Computed values

Crystal, Space group, Functional, Superconducting temperature at other mu star (0.10) [K], Superconducting temperature at other mu star (0.16) [K]
Th2Tl, I4/mcm, r²SCAN, 0.51, 0.00